Simulation summary

| crystal | case | functional | remark | lg(k_rev/s⁻¹) at 300 °C, site-normalised, unit coverages |
|---|---|---|---|---|
| the reaction CH3* → CH2* + H* on Si-terminated CoSi2(111) precovered with 5.4 CH3 per nm² | 1.12 nm² cell | harmonic transition-state theory on r²SCAN+rVV10//rev-vdW-DF2 | the same calculation in rev-vdW-DF2 missed its lab check on clean surfaces' barriers; the surface itself rearranges; counts from the reactant's rearranged layer | 9.3 |
| the reaction Rh(EtCp)(chd)* → Rh(cyclo[C(CHCH3)CHCHCHCH])(chd)* + H* on Rh(100) | chd: 1,3-cyclohexadiene | harmonic transition-state theory on optB88-vdW//rev-vdW-DF2 | the same calculation in rev-vdW-DF2 missed its lab check on barriers; a bond is so stretched that an adsorbate may be little more than its pieces; an adsorbate's ring lies on the surface, and has nearly left its metal | -16.3 |
| the reaction Al(CH3)3Cl* → Al(CH3)3* + Cl* on Ru(0001) | - | harmonic transition-state theory on r²SCAN+rVV10//rev-vdW-DF2 | the same calculation in rev-vdW-DF2 missed its lab check on barriers; only an estimate, as no saddle converged | 11.8 |
| reaction Mo(CH3C(O)CC(CH3)O)(acac)* → Mo(acac)* + CH3C(O)CC(CH3)O* on Mo(110) precovered with 11.4 O per nm² | 1.75 nm² cell, acac: acetylacetonate | harmonic transition-state theory on RPBE//rev-vdW-DF2 | the layer has a lower arrangement that the search missed; the layer rearranges into a higher form than its reference, and a lower one may exist; the barrier may be too low, as DFT didn't follow the whole path | -16.4 |
| the reaction CH3C* → CH3* + C* on Al/Cu-terminated θ-CuAl2(101) | - | harmonic transition-state theory on optB88-vdW//rev-vdW-DF2 | the same calculation in rev-vdW-DF2 missed its lab check on barriers; the surface itself rearranges; a lower minimum than the products' lies just after the saddle | -0.6 |
| O3* dissociation into O2* + O* on the Ir(111) surface at an acac coverage of 1.9 nm⁻² | 1.61 nm² cell, acac: acetylacetonate | harmonic transition-state theory on RPBE//rev-vdW-DF2 | an adsorbed state may be short-lived; no saddle was found on the path | -4.4 |